Simulation summary

Ag6Si2O7 (silver pyrosilicate) (P2/c) by G0W0 from r2SCAN, with spin-orbit coupling where it matters, averaged at 300 K, over all directions => mean electron mass by G0W0 0.525 mₑ
Pd13Te3 (Fd-3m) by r2SCAN meta-GGA => net magnetic moment 0.00 μB per atom
La7Pt3 (P6_3mc) by r2SCAN meta-GGA => volume 30.7 Å³ per atom
LiSb4Se7 (P-3m1) by r2SCAN+rVV10 => volume 25.4 Å³ per atom